At the hybrid DFT (HSE06) level, a nanosheet of GeO shows a calculated electronic band gap of 3.3 eV.
At the DFT (r2SCAN) level, rock salt MoN (cell parameters taken from TiN) shows a calculated electronic band gap of 0.0 eV. Measurements on unstrained MoN (B1, Fm-3m) find a band gap of 0 eV (a metal, no gap).